| Crystal | Case | Method | Remark | Result |
|---|---|---|---|---|
| a 5-layer stack of MoS2 in AbA CaC AcA BaB AbA stacking | sites lettered from the bottom, anions in capitals | rev-vdW-DF2 | not checked against measurements | mean electrostatic potential at layer 2's atoms minus layer 1's (from the bottom) 70.0 mV; mean electrostatic potential at layer 3's atoms minus layer 2's (from the bottom) 1.3 mV; mean electrostatic potential at layer 4's atoms minus layer 3's (from the bottom) 61.7 mV; mean electrostatic potential at layer 5's atoms minus layer 4's (from the bottom) -9.0 mV |
| Si(111), with one H on each top Si atom | etch step (*Si)Ge(OH)3 + H2O(g) → *SiH + Ge(OH)4(g) (H2O breaking the last Ge-Si back bond), 1.15 nm² cell | transition-state theory on RPBE//r²SCAN+rVV10 | r2SCAN+rVV10 missed its lab check on barriers | log10 of the rate of crossing the barrier in s⁻¹ (from the gas at 1 Torr, per free site, 25 °C) -27.4; log10 of the rate of crossing the barrier in s⁻¹ (from the gas at 1 Torr, per free site, 250 °C) -15.0; log10 of the rate of crossing the barrier in s⁻¹ (from the gas at 1 Torr, per free site, 600 °C) -8.3; log10 of the rate constant of crossing the barrier in s⁻¹ (from the adsorbed state, 25 °C) -19.3 |
| non-crystalline SiO2 with 4.1 surface OH groups per square nanometer | reaction OH* + EtSH → SEt* + H2O (EtSH = ethanethiol), at a gas pressure of 10 Pa, in a 1.45 nm² simulation cell | transition-state theory on ωB97M-V//r²SCAN+rVV10 | r2SCAN+rVV10 missed its lab check on sticking probabilities; one patch of a glass that a learned potential made; the slab has a lower form | Arrhenius activation energy of the reaction from the adsorbed state (250 °C) 1.88 eV; log10 of the rate constant of the reaction from the adsorbed state in s⁻¹ (250 °C) -6.6; log10 of the reverse rate constant in s⁻¹ (250 °C) 5.1; log10 of the reaction probability per collision (250 °C) -16.2 |
| gas-phase reaction TiCp2Me2 + HF → TiCp2MeF + CH4 | - | transition-state theory on ωB97M(2)//PBE0-D3(BJ) | not checked against measurements; the barrier from the reactants' complex may be much higher | log10 of the rate per molecule in s⁻¹ under 100 Pa of the co-reactant (200 °C) -0.7; log10 of the rate per molecule in s⁻¹ under 100 Pa of the co-reactant (300 °C) -0.1; log10 of the rate per molecule in s⁻¹ under 100 Pa of the co-reactant (400 °C) 0.3 |